Computed values

AgSbSeS (P4/mmm, No. 123) by r2SCAN meta-GGA => bulk resistivity times mean free path along the axis where the product is largest 59.2 ×10⁻¹⁶ Ω m²